Computed values

1. wurtzite aluminum nitride, carbon substituting for nitrogen paired with zirconium substituting for aluminum, charge +1, spin 1/2, about C3v symmetry, nucleus: Al with 3 N at 1.87 to 1.89 Å and 1 C at 1.97 Å, 1.97 Å from the atom with the most spin, mean of 3 alike: r2SCAN on HSE06 geometries (remark: the isotropic part lacks core polarization) ²⁷Al isotropic hyperfine coupling constant -24.5 MHz, ²⁷Al anisotropic hyperfine constant b (A∥ = a + 2b) 1.37 MHz